Calculated properties

Q: What does r²SCAN give for Ge3Ni5V in P6_3/mcm?
A: The volume is 11.9 Å³/atom.

Task: estimate the HSEsol result for PdAu2O4 in Fddd.
Answer: calculated band gap 2.17 eV

Task: estimate the RPBE result for BaCs5Pd9Se12 (001) in Fmm2 (slab: large) (remark: relaxed again into space group Cm, with a volume 17% larger than its try's).
Answer: adsorption energy of OH by RPBE 1.34 eV, adsorption energy of OOH by RPBE 4.05 eV and adsorption energy of OH less that of OOH by RPBE -2.71 eV

Q: What does a learned potential, on slabs that it relaxed and DFT didn't give for CuIn5S8 in R-3m?
A: The mean surface energy of the equilibrium shape, from slabs that a learned potential relaxed and DFT didn't is 0.56 J/m², the share of the equilibrium shape on its main form of face, from slabs that a learned potential relaxed and DFT didn't is 39 %, the flatness of the equilibrium shape, from slabs that a learned potential relaxed and DFT didn't is 1.12, the elongation of the equilibrium shape, from slabs that a learned potential relaxed and DFT didn't is 1 and the sphericity of the equilibrium shape, from slabs that a learned potential relaxed and DFT didn't is 0.93.

Task: estimate the r²SCAN+rVV10 result for BiNb2S4Sn (0001) in P-3m1.
Answer: surface energy 0.23 J/m2

Task: estimate the r²SCAN result for iridium monoboride (IrB) in P-6m2.
Answer: energy of formation -0.21 eV/atom

Q: What does r²SCAN+U give for K2Ni2O7Si2 in P6_3/mcm?
A: The density is 4.15 g/cm³ and the energy above competing phases is 31 meV/atom.

Task: estimate the r²SCAN+U result for Li3Mg2Cr3Si4O16 in C2/m (remark: the magnetic order is undecided).
Answer: largest atomic moment 2.43 μB, magnetisation 0.14 T and lead of parallel spins over the best other order -68 meV per magnetic atom

Task: estimate the r²SCAN+rVV10 result for Na8S31Ti8 in P1.
Answer: net moment 0.00 μB/atom

Task: estimate the r²SCAN result for BiO3Rh in R3c.
Answer: density 9.65 g/cm³, energy above competing phases 37 meV/atom and cohesive energy 4.31 eV/atom

Q: What does r²SCAN give for Ga2GeO5 in P6/m?
A: The energy of formation is -1.86 eV/atom.

Q: What does r²SCAN+rVV10 give for Cl4RuSc3 in I4/m?
A: The volume is 25.6 Å³/atom.

Task: estimate the r²SCAN+rVV10 result for AsCaPt2 in Pnma.
Answer: volume 18.3 Å³/atom

Q: What does r²SCAN+rVV10 give for I2Sb2V in R-3m?
A: The density is 5.35 g/cm³, the energy above competing phases is 36 meV/atom and the cohesive energy is 3.16 eV/atom.

Q: What does r²SCAN give for Au4Hf3Sn4 (111) in Pmn2_1?
A: The surface energy is 1.17 J/m2.

Q: What does r²SCAN give for BNiO3 in R-3?
A: The mean surface energy of the equilibrium shape is 0.86 J/m², the flatness of the equilibrium shape is 1.44, the elongation of the equilibrium shape is 1 and the formation energy of a 5 nm particle is -1.710 eV per atom.

Task: estimate the r²SCAN result for NaLa12Sn2VO24 in R3.
Answer: shear modulus 35 GPa and Young's modulus 96 GPa

Task: estimate the r²SCAN result for Ni5O15Sb4 in P-3.
Answer: shear modulus 86 GPa and Young's modulus 221 GPa

Task: estimate the r²SCAN+U result for yttrium cobaltite (YCoO3) in P2_1/m.
Answer: energy of formation -2.61 eV/atom

Q: What does r²SCAN give for Al2GaN3 in Imm2?
A: The density is 4.27 g/cm³, the energy above competing phases is 18 meV/atom and the cohesive energy is 5.35 eV/atom.

Task: estimate the r²SCAN+rVV10 result for KRu8Sn4Sr2Ta4 in P4/mmm.
Answer: volume 21.6 Å³/atom

Task: estimate the r²SCAN result for C3Sc2Tl2Zr2 (0001) in P-3m1 (remark: on the Sc side of (0001), nearest to Sc).
Answer: barrier to splitting gaseous H2 in r2SCAN 0.14 eV

Task: estimate the r²SCAN result for AsCsGeIrRu in Imm2.
Answer: net moment 0.00 μB/atom

Q: What does r²SCAN give for GeSiSr4 (101) in P4/mmm (remark: on (101), N next to Sr, H to Si and Sr)?
A: The barrier to splitting adsorbed NH3 in r2SCAN is 0.68 eV, the transition-state energy for splitting NH3 in r2SCAN is 0 eV and the energy of NH3's fragments side by side in r2SCAN is -0.91 eV.

Q: What does r²SCAN give for GaInN4SnZn in P-42_1m?
A: The volume is 13.4 Å³/atom.

Q: What does r²SCAN give for LaLi3N2 (011) in Pmc2_1?
A: The surface energy is 0.86 J/m2.

Task: estimate the r²SCAN+rVV10 result for Te4Ti in P4/mcc.
Answer: calculated band gap 0.00 eV

Q: What does r²SCAN give for BaO4RbTa in P4/nmm?
A: The net moment is 0.00 μB/atom.

Q: What does r²SCAN+rVV10 give for Bi2Ca6S3 (10-1) in C2/m?
A: The surface energy is 0.47 J/m2.

Q: What does r²SCAN+rVV10 give for F6Ge2O2W in Pc?
A: The shear modulus is 15 GPa and the Young's modulus is 36 GPa.

Q: What does r²SCAN+rVV10 give for vanadium monosulfide (VS) in P6_3/mmc?
A: The energy of formation is -1.34 eV/atom.
In the lab, VS (P63/mmc) shows a formation enthalpy of -0.974 eV/atom (B8, 298 K).

Q: What does r²SCAN+U+rVV10 give for Mo2NiO7 in P-1?
A: The energy of formation is -1.72 eV/atom.